Simulation summary

barium-doped ZrO2, antipolar orthorhombic phase (Pbca), 3.12% of cation sites doped, 1.56% of oxygen sites vacant as compensation, clamped to the polar phase's (111) plane at +3% biaxial strain, in its own lowest orientation, one quasi-random Zr31BaO63 cell
functional: r2SCAN+rVV10
mean Ba charge state from Bader partitioning, positive for electron loss: 1.55 e
mean Zr charge state from Bader partitioning, positive for electron loss: 2.69 e
mean O charge state from Bader partitioning, positive for electron loss: -1.35 e

SiOCH, modeled as methylated amorphous SiO2 with 2.8 Si-CH3 and 1.4 OH per nm², diethyl sulfide adsorbed, 1.45 nm² cell, gas at 10 Pa
functional: transition-state theory on r2SCAN+rVV10
remark: not checked against measurements; one patch of a glass that a learned potential made; the slab may have a lower form
common logarithm of the fraction of sites occupied by the intact molecule at equilibrium at 250 °C, disregarding reactions: -6.1

wurtzite Al0.83Sc0.17N with Ga on 16.7% of the cation sites, stress-free, one quasi-random Al32Sc8Ga8N48 cell
functional: HSE
ε11^S (static, ⊥ c): 8.78
static dielectric constant along c at fixed strain: 10.90

amorphous InGaZnO4 of low density (4.75 g/cm³), O atom (neighbours Ga at 1.85 Å (which has 4 O), In at 2.13 Å (5 O), In at 2.14 Å (5 O)), defect-free, quenched sample 1, 1 eV broadening, energy scale calibrated to ZnO's measured peak
functional: LAK with a full core hole on r2SCAN geometries
remark: such values missed their lab check; a learned potential made the glass
photon energy at which the O K-edge absorption cross section first reaches 0.25 Mb: 531.60 eV
O K-edge XAS intensity-weighted average energy (IWAE, 528–548 eV): 538.45 eV
E_peak (O K-edge XAS, peak 1 of 4): 533.9 eV
O K-edge XAS peak position (peak 2 of 4): 535.3 eV
position of the 3rd of 4 oxygen K-edge X-ray absorption peaks: 538.8 eV
O K-edge NEXAFS peak position (4th of 4): 541.2 eV